Crystal & Space group & System & Method & Remark & Change in volume per atom [%] \\
\hline
Li₃NbS₄ & P-43m, #215 & Se_{S} defect, 1 in 16 & r2SCAN & doubtful & 0.189 \\